With r²SCAN+rVV10 shifted to the HSE06 gap, we obtain for Hg1 S4 Si1 Tl2 in I-42m, No. 121 a RI (long-wavelength limit) of 2.73, a high-frequency relative permittivity of 7.46, a real refractive index (589 nm) of 3.08, a static electronic birefringence of 0.214, a refractive-index anisotropy at 589 nm of 0.213 and a lowest photon energy with direct absorption coefficient α_dir ≥ 1 μm⁻¹ of 2.44 eV.
Calculations on Cs1 Li1 O3 Ti1 in Cmcm, No. 63 with r²SCAN shifted to the HSE06 gap yield a RI (long-wavelength limit) of 1.79, a high-frequency relative permittivity of 3.19, a real refractive index (589 nm) of 1.82, a static electronic birefringence of 0.085, a refractive-index anisotropy at 589 nm of 0.091 and an Abbe number Vd of 37.
Calculations on C12H32CuF2N4O4 in P-1 with r²SCAN+rVV10 shifted to the HSE06 gap yield a RI (long-wavelength limit) of 1.57, a high-frequency relative permittivity of 2.47, a real refractive index (589 nm) of 1.59, a static electronic birefringence of 0.034, a refractive-index anisotropy at 589 nm of 0.040 and an Abbe number Vd of 62.
Calculations on Ag2 K1 O6 Se2 in P-1, No. 2 with r²SCAN shifted to the HSE06 gap yield a RI (long-wavelength limit) of 2.71, a high-frequency relative permittivity of 7.33, a real refractive index (589 nm) of 1.80, a static electronic birefringence of 1.572, a refractive-index anisotropy at 589 nm of 1.040 and a lowest photon energy with direct absorption coefficient α_dir ≥ 1 μm⁻¹ of 0.90 eV.
Calculations on Cl4 Cs2 Mg1 in Pnma, No. 62 with r²SCAN+rVV10 shifted to the HSE06 gap yield a RI (long-wavelength limit) of 1.61, a high-frequency relative permittivity of 2.59, a real refractive index (589 nm) of 1.63, a static electronic birefringence of 0.013, a refractive-index anisotropy at 589 nm of 0.014 and an Abbe number Vd of 51.
Calculations on O6 Se1 Y2 in I4_1/acd, No. 142 with r²SCAN shifted to the HSE06 gap yield a RI (long-wavelength limit) of 1.90, a high-frequency relative permittivity of 3.62, a real refractive index (589 nm) of 1.93, a static electronic birefringence of 0.032, a refractive-index anisotropy at 589 nm of 0.036 and an Abbe number Vd of 45.
With r²SCAN shifted to the HSE06 gap, we obtain for Cs1 F1 H3 O4 P1 in Pbca, No. 61 a RI (long-wavelength limit) of 1.49, a high-frequency relative permittivity of 2.22, a real refractive index (589 nm) of 1.50, a static electronic birefringence of 0.013, a refractive-index anisotropy at 589 nm of 0.013 and an Abbe number Vd of 86.
Calculations on B12 H12 I1 K3 in R-3m, No. 166 with r²SCAN shifted to the HSE06 gap yield a RI (long-wavelength limit) of 1.78, a high-frequency relative permittivity of 3.18, a real refractive index (589 nm) of 1.81, a static electronic birefringence of 0.009, a refractive-index anisotropy at 589 nm of 0.010 and an Abbe number Vd of 38.
With r²SCAN+rVV10 shifted to the HSE06 gap, we obtain for Rb4PbBr6 in R-3c a RI (long-wavelength limit) of 1.79, a high-frequency relative permittivity of 3.22, a real refractive index (589 nm) of 1.84, a static electronic birefringence of 0.006, a refractive-index anisotropy at 589 nm of 0.006 and an Abbe number Vd of 22.
With r²SCAN+rVV10 shifted to the HSE06 gap, we obtain for Ba1 Cl4 Li1 Rb1 in P2_1/m, No. 11 a RI (long-wavelength limit) of 1.68, a high-frequency relative permittivity of 2.82, a real refractive index (589 nm) of 1.70, a static electronic birefringence of 0.024, a refractive-index anisotropy at 589 nm of 0.025 and an Abbe number Vd of 48.
Calculations on Ba1 O6 Pu1 Ti1 in P-31c, No. 163 with r²SCAN shifted to the HSE06 gap yield a RI (long-wavelength limit) of 2.09, a high-frequency relative permittivity of 4.35, a real refractive index (589 nm) of 2.18, a static electronic birefringence of 0.251, a refractive-index anisotropy at 589 nm of 0.318 and a lowest photon energy with direct absorption coefficient α_dir ≥ 1 μm⁻¹ of 2.63 eV.
Calculations on Rb2La2PuO6 in C2/m with r²SCAN shifted to the HSE06 gap yield a RI (long-wavelength limit) of 1.79, a high-frequency relative permittivity of 3.21, a real refractive index (589 nm) of 1.82, a static electronic birefringence of 0.134, a refractive-index anisotropy at 589 nm of 0.146 and an Abbe number Vd of 38.
With r²SCAN shifted to the HSE06 gap+SOC, we obtain for FrY3F10 in Fm-3m a RI (long-wavelength limit) of 1.57, a high-frequency relative permittivity of 2.46, a real refractive index (589 nm) of 1.58, an Abbe number Vd of 93, a lowest photon energy with direct absorption coefficient α_dir ≥ 1 μm⁻¹ of 8.69 eV and a theoretical absorption onset energy minus bandgap of 0.09 eV.
Calculations on Cr1 In1 S3 in Cmc2_1, No. 36 with r²SCAN+rVV10 shifted to the HSE06 gap yield a RI (long-wavelength limit) of 2.78, a high-frequency relative permittivity of 7.74, a real refractive index (589 nm) of 3.16, a static electronic birefringence of 0.273, a refractive-index anisotropy at 589 nm of 0.417 and a lowest photon energy with direct absorption coefficient α_dir ≥ 1 μm⁻¹ of 2.30 eV.
Calculations on Ca1 O13 P3 Ti3 in P2_1/m, No. 11 with r²SCAN+U shifted to the HSE06 gap yield a RI (long-wavelength limit) of 1.75, a high-frequency relative permittivity of 3.06, a real refractive index (589 nm) of 1.78, a static electronic birefringence of 0.039, a refractive-index anisotropy at 589 nm of 0.048 and a lowest photon energy with direct absorption coefficient α_dir ≥ 1 μm⁻¹ of 2.85 eV.
Calculations on C15H12N6O3Zn in P-1 with r²SCAN+rVV10 shifted to the HSE06 gap yield a RI (long-wavelength limit) of 1.76, a high-frequency relative permittivity of 3.08, a real refractive index (589 nm) of 1.81, a static electronic birefringence of 0.411, a refractive-index anisotropy at 589 nm of 0.469 and an Abbe number Vd of 19.